RuO4 adsorbed on a full inhibitor layer of (dimethylamino)dimethyl(octyl)silane (bound by SiMe2(nOct)(NMe2) + H* → SiC10H23* + C2H7N; 0.7 per nm²) on methylated amorphous SiO2 (a model of SiOCH), with 2.8 Si-CH3 and 1.4 OH per nm² (1.45 nm² cell) was studied in optB88-vdW//r2SCAN+rVV10 (remark: not checked against measurements; one patch of a glass that a learned potential made; the slab may have a lower form), where its molecular E_ads, negative for exothermic adsorption equals -0.51 eV.
H2O adsorbed on a full inhibitor layer of butylphosphonic acid (bound by BuPO3H2 → PC4H10O3* + ½ H2; 5.4 per nm²) on clean W(110) (1.48 nm² cell) was studied in optB88-vdW//r2SCAN+rVV10 (remark: r2SCAN+rVV10 missed its lab check on layers' densities and losses), where its molecular E_ads, negative for exothermic adsorption equals -0.17 eV.
Tricarbonyl(2,3-dimethylbutadiene)ruthenium adsorbed on a full inhibitor layer of trimethoxy(propyl)silane (bound by Si(nPr)(OMe)3 → SiC6H15O3* + ½ H2; 1.9 per nm²) on clean Ru(0001) (1.57 nm² cell) was studied in optB88-vdW//r2SCAN+rVV10 (remark: not checked against measurements), where its molecular E_ads, negative for exothermic adsorption equals -0.67 eV.